4H-SiC, Ga–Si complex (Ga_{Si}–Si_{C}), 4H polytype, charge 0, spin 1/2, on the hexagonal site of Si and the quasi-cubic site of C, about Cs symmetry, nucleus: C with 4 Si at 1.86 to 1.89 Å, 6.19 Å from the atom with the most spin, mean of 2 alike by DFT-HSE06 => ¹³C Fermi contact term a 6.45 MHz, ¹³C anisotropic hyperfine parameter b (A∥ = a + 2b) 3.16 MHz, atomic spin population (Voronoi partitioning) 0.027 electrons, PAW-sphere s spin population of the atom 0.002 electrons, p-projected spin magnetization within the atom's PAW sphere 0.017 electrons
diamond (C), Mg–N complex (Mg_{C}–N_{C}), charge +1, spin 1, about C3v symmetry, nucleus: C with 3 C at 1.48 to 1.49 Å and 1 Mg at 1.87 Å, with the most spin, mean of 3 alike by DFT-HSE06 => ¹³C Fermi contact term a 30.7 MHz, ¹³C anisotropic hyperfine parameter b (A∥ = a + 2b) 25.3 MHz, atomic spin population (Voronoi partitioning) 0.407 electrons, PAW-sphere s spin population of the atom 0.017 electrons, p-projected spin magnetization within the atom's PAW sphere 0.272 electrons